Simulation summary

amorphous InGaZnO4 (cooled at 270 K/ps), 11 O atoms (those within 4 Å of the defect) at an O vacancy (charge 0; the missing O was bonded to 1 In, 1 Ga and 2 Zn; nearest metals Ga at 1.5 Å, Zn at 1.8 Å, In at 2.3 Å, Zn at 2.6 Å and Ga at 3.4 Å) / r²SCAN (remark: not checked against measurements; a learned potential made the glass; the structure isn't a minimum in HSE06; includes a lasting rearrangement of the glass) / site-averaged initial-state O 1s CLBE shift relative to the same sites without the defect: 0.06 eV